formula; symmetry; theory; N(E) within ~0.2 eV of EF [states/eV per atom]
tetragonal CoIrSr2Si2; P-4m2, tetragonal; HSE06 hybrid DFT; 0.403